Calculated properties

With r2SCAN+rVV10, we obtain for monoclinic NaCa<sub>2</sub>PuTe<sub>4</sub> (P2/m, monoclinic) a minimum plutonium–tellurium bond distance d<sub>min</sub> of 3.12 Å, a minimum calcium–tellurium bond distance d<sub>min</sub> of 3.15 Å and a minimum sodium–tellurium bond distance d<sub>min</sub> of 3.15 Å.

With HSE06 hybrid DFT, we obtain for monoclinic BaZnWF<sub>7</sub> (P2<sub>1</sub>/c, monoclinic) a calculated band gap of 3.2 eV.

With r2SCAN meta-GGA, we obtain for rhombohedral Ba<sub>7</sub>Ga<sub>10</sub> (R-3m, rhombohedral) an electronic DOS at the Fermi energy of 0.35 per eV per atom.

With r2SCAN+rVV10, we obtain for tetragonal Na<sub>2</sub>BiSbSe<sub>4</sub> (I-4m2, tetragonal) a principal EFG component V<sub>zz</sub> at the Bi site of -5.54 ×10²¹ V/m², a quadrupole asymmetry parameter for bismuth of 0.00, a Bi quadrupolar coupling constant C<sub>Q</sub> (absolute value) of 56.5 MHz, a highest zero-field quadrupole resonance frequency of the Bi nuclei of 9.42 MHz, a principal EFG component V<sub>zz</sub> at the Sb site of 0.083 ×10²¹ V/m² and a quadrupole asymmetry parameter for antimony of 0.00.

Calculations on monoclinic CaLaB<sub>5</sub>O<sub>10</sub> (P2<sub>1</sub>/c, monoclinic) with r2SCAN meta-GGA yield a principal EFG component V<sub>zz</sub> at the Ca site of 3.24 ×10²¹ V/m², a quadrupole asymmetry parameter for calcium of 0.79, a Ca quadrupolar coupling constant C<sub>Q</sub> (absolute value) of 3.20 MHz, a highest zero-field quadrupole resonance frequency of the Ca nuclei of 0.639 MHz, a principal EFG component V<sub>zz</sub> at the La site of -11.6 ×10²¹ V/m² and a quadrupole asymmetry parameter for lanthanum of 0.95.

Calculations on cubic Ag<sub>3</sub>NbSe<sub>4</sub> (P-43m, cubic) with HSE06 hybrid DFT yield a calculated band gap of 2.2 eV.

With HSE06 hybrid DFT, we obtain for trigonal LaCrIrO<sub>6</sub> (P-31c, trigonal) a maximum absolute local magnetic moment on Cr (atomic-sphere integration) of 2.33 μ_B, a maximum absolute local magnetic moment on Ir (atomic-sphere integration) of 1.14 μ_B and a maximum absolute local magnetic moment on O (atomic-sphere integration) of 0.17 μ_B.

With r2SCAN meta-GGA, we obtain for TmFe4Al8 (I4/mmm) (remark: metallic, and in good metals electrons carry most of the heat) a Pugh's ductility index (B/G) of 1.34, a longitudinal speed of sound of 6.71 km s⁻¹, a shear wave velocity of 4.10 km s⁻¹, an average sound speed v<sub>avg</sub> of 4.53 km s⁻¹, a Debye temperature of 554 K and a theoretical minimum κ<sub>L</sub> of 1.4 W/(m·K).

With r2SCAN+U, we obtain for BaLaCr2O8 (C2) a total magnetic moment per atom of 0.1 Bohr magnetons per atom.

Calculations on Zn7Al5 (C2/m) with r2SCAN meta-GGA yield an average atomic basin volume of zinc from Bader analysis of 17.3 Å^3 and an average atomic basin volume of aluminum from Bader analysis of 14.1 Å^3.

With r2SCAN+rVV10, we obtain for triclinic FrHI<sub>4</sub> (P-1, triclinic) a calculated lowest direct bandgap of 2.02 eV, a calculated band gap with SOC of 1.81 eV and a calculated direct band gap with SOC of 1.87 eV.

Calculations on Sr2NiAu (Amm2) with r2SCAN meta-GGA yield a real relative permittivity (n² − k²) at 633 nm of -0.99 and an ε<sub>2</sub> at 633 nm of 15.